{"formula": "Mg2 Mn1 O8 P2", "sg": "P2_1/c, monoclinic", "case": "temp. 600 K", "xc": "r²SCAN+U", "frequency at 50% cumulative lattice thermal conductivity for 100 nm grains [cm-1]": 76, "frequency at 90% cumulative lattice thermal conductivity for 100 nm grains [cm-1]": 231}
{"formula": "Cd2 Mg2 Se1 Te3", "sg": "C2, monoclinic", "xc": "r²SCAN+rVV10", "formation energy [eV atom⁻¹]": -0.84}
{"formula": "Br10 Ni1 Y6", "sg": "P-1, triclinic", "case": "p-type transport", "xc": "r²SCAN+SOC", "remark": "The undoped crystal's own electrons and holes change the coefficient by 10 μV/K or more up to 10¹⁹ per cm³ at 600 K and up to 10²⁰ at 900 K, and the second set's often at heavier doping and lower temperature too. Those values, of which some even have their sign reversed, hang on the gap, and on giving electrons and holes the same relaxation time. r2SCAN usually makes a gap too narrow. HSE06 gives these bands a gap of 0.86 eV", "600 K Seebeck coefficient when doped to 1e+18 carriers per cubic centimeter [μV K⁻¹]": 22, "600 K Seebeck coefficient when doped to 1e+19 carriers per cubic centimeter [μV K⁻¹]": 461, "600 K Seebeck coefficient when doped to 1e+20 carriers per cubic centimeter [μV K⁻¹]": 290, "600 K Seebeck coefficient when doped to 1e+21 carriers per cubic centimeter [μV K⁻¹]": 104}
{"formula": "Ag1 Ga1 Hg2 S4", "sg": "I-42m, tetragonal", "xc": "DFT (r2SCAN)", "one-dimensional rms displacement of Ag atoms at 0 K [Å]": 0.057, "one-dimensional rms displacement of Hg atoms at 0 K [Å]": 0.049, "one-dimensional rms displacement of Ga atoms at 0 K [Å]": 0.045, "one-dimensional rms displacement of S atoms at 0 K [Å]": 0.054}
{"formula": "Ge3 Pt1 Sr1", "sg": "I4mm, tetragonal", "case": "n-type carriers", "xc": "r²SCAN+SOC", "remark": "The undoped crystal's own electrons and holes change the coefficient by 10 μV/K or more up to 10²¹ per cm³ at 300 K, up to 10²¹ at 600 K and up to 10²¹ at 900 K, and the second set's often at heavier doping and lower temperature too. Those values hang on the overlap, and on giving electrons and holes the same relaxation time. HSE06 gives these bands no gap", "900 K Seebeck coefficient when doped to 1e+18 carriers per cubic centimeter [μV K⁻¹]": -10, "900 K Seebeck coefficient when doped to 1e+19 carriers per cubic centimeter [μV K⁻¹]": -11, "900 K Seebeck coefficient when doped to 1e+20 carriers per cubic centimeter [μV K⁻¹]": -11, "900 K Seebeck coefficient when doped to 1e+21 carriers per cubic centimeter [μV K⁻¹]": -12}
{"formula": "anti-K2NiF4-type K4OBr2", "case": "p-type transport", "xc": "r²SCAN+SOC", "maximum power factor divided by relaxation time at room temperature [×10¹⁰ W/(m K² s)]": 25, "maximum power factor divided by relaxation time at 600 K [×10¹⁰ W/(m K² s)]": 45, "maximum power factor divided by relaxation time at 900 K [×10¹⁰ W/(m K² s)]": 54}
{"formula": "Pb3TiO6", "sg": "Cmc21", "case": "electrons", "xc": "r²SCAN+SOC", "900 K Seebeck coefficient when doped to 1e+18 carriers per cubic centimeter [μV K⁻¹]": -628, "900 K Seebeck coefficient when doped to 1e+19 carriers per cubic centimeter [μV K⁻¹]": -437, "900 K Seebeck coefficient when doped to 1e+20 carriers per cubic centimeter [μV K⁻¹]": -247, "900 K Seebeck coefficient when doped to 1e+21 carriers per cubic centimeter [μV K⁻¹]": -86}
{"formula": "Pb2O(SeO4)", "sg": "C2/m", "case": "electrons", "xc": "HSE06+SOC", "600 K Seebeck coefficient when doped to 1e+18 carriers per cubic centimeter [μV K⁻¹]": -563, "600 K Seebeck coefficient when doped to 1e+19 carriers per cubic centimeter [μV K⁻¹]": -365, "600 K Seebeck coefficient when doped to 1e+20 carriers per cubic centimeter [μV K⁻¹]": -176, "600 K Seebeck coefficient when doped to 1e+21 carriers per cubic centimeter [μV K⁻¹]": -50}